Ga2O3 in the amorphous phase, Ga atom (neighbours O at 1.80, 1.82, 1.85 and 1.92 Å; nearest metal Ga at 2.93 Å; 2.25 Å from the defect) at an O vacancy holding one H (charge 0; as H on metal; the missing O was bonded to 3 Ga; nearest metals Ga at 1.1 Å, Ga at 1.8 Å, Ga at 3.0 Å, Ga at 3.5 Å and Ga at 3.7 Å); r2SCAN meta-GGA (remark: not checked against measurements; a learned potential made the glass; this method's Ga and In couplings were 30 to 70% too small in two measured radicals; the isotropic part lacks core polarization; this form is never the stable one in HSE06); ⁶⁹Ga isotropic hyperfine coupling constant -24.4 MHz; ⁶⁹Ga principal hyperfine coupling (smallest in magnitude) -21.4 MHz; intermediate-magnitude principal value of the ⁶⁹Ga hyperfine tensor -25.7 MHz; largest-magnitude ⁶⁹Ga A-tensor principal component -26.2 MHz
melt-quenched amorphous InGaZnO4 (quench rate 3 K/ps), Ga atom (neighbours O at 1.81, 1.83, 1.86 and 1.89 Å; nearest metal Zn at 2.68 Å; 3.72 Å from the defect) at an O vacancy (charge +1; the missing O was bonded to 2 Ga and 1 Zn; nearest metals Ga at 1.8 Å, Zn at 2.0 Å, Ga at 2.6 Å, Ga at 3.0 Å and Zn at 3.5 Å); HSE06 on r2SCAN geometries (remark: not checked against measurements; a learned potential made the glass; this method's Ga and In couplings were 30 to 70% too small in two measured radicals; the isotropic part lacks core polarization; this form is never the stable one in HSE06); ⁶⁹Ga isotropic hyperfine coupling constant 57.0 MHz; ⁶⁹Ga principal hyperfine coupling (smallest in magnitude) 55.1 MHz; intermediate-magnitude principal value of the ⁶⁹Ga hyperfine tensor 55.7 MHz; largest-magnitude ⁶⁹Ga A-tensor principal component 60.3 MHz